| formula | case | theory | remark | initial-state contribution to the In 1s binding energy shift from the average over In atoms in the defect-free film [eV] | initial-state In 1s core-level shift (CLS) from the same atom's binding energy in the pristine structure [eV] |
|---|---|---|---|---|---|
| amorphous InGaZnO4 generated with a cooling rate of 3 K/ps | In atom (bonded to 6 O; 3.42 Å from the defect) at interstitial H (charge -1; as H on metal; nearest metals Zn at 1.8 Å, In at 2.0 Å, Zn at 2.1 Å, Ga at 3.1 Å and Ga at 3.4 Å) | r2SCAN | not checked against measurements; a learned potential made the glass; usually not the lowest form at this charge; includes a lasting rearrangement of the glass; without the cell's charged background, about 0.2 eV higher per unit of positive charge; with the core hole its sign may differ | -0.23 | -0.07 |